Calculations on a fluorine–hydrogen defect pair (F(O)–H(i)) in m-HfO2 (charge +1, spin 1/2, on the O site with 3 Hf at a mean 2.08 Å, about C1 symmetry, nucleus: Hf with 7 O at 2.05 to 2.24 Å, 3.34 Å from the atom with the most spin) with PBEsol on HSE06 geometries (remark: hardly checked against measurements for such a metal; this charge is never the stable one; the orbital term is left out, and may be large; the isotropic part lacks core polarization) yield an isotropic ¹⁷⁷Hf hyperfine coupling a of 16.7 MHz and an axial ¹⁷⁷Hf hyperfine coupling b (A∥ = a + 2b) of -1.04 MHz.